- LiSrAs in P4/nmm: HSE formation energy -1.15 eV/atom
- BaFeSO₆ in P312: GGA-PBEsol (remark: without LO-TO splitting) highest zone-center phonon 768 cm-1
- MgCdSnSeS2 in Cm: AM05 (remark: doubtful) electron effective mass 0.26 m_e
- MgCd2ZnS4 in Pm: r²SCAN (remark: without LO-TO splitting) highest zone-center phonon 338 cm-1
- VMo in P4/nmm: GGA-PBEsol elastic Debye temperature 445.7 K
- NbCu2 in I4/mmm, on the lattice of NbPt2: HSE lowest optical phonon at the zone centre (negative if imaginary) 139.3 cm⁻¹
- BaSrHf₃S₈ in Cm: MACE-MPA-0 (machine-learned potential) shear modulus (Hill average) 17.08 GPa, Young's modulus (Hill average) 46.09 GPa, highest zone-centre vibration of the computed cell 341.3 cm⁻¹, Poisson's ratio (Hill average) 0.349, longitudinal speed of sound in a polycrystal 3.887 km/s, transverse speed of sound in a polycrystal 1.872 km/s
- CaLaZn₃In in P3m1, on the lattice of BaLaZn3In: MACE-MPA-0 (machine-learned potential) lowest optical phonon at the zone centre (negative if imaginary) 44.26 cm⁻¹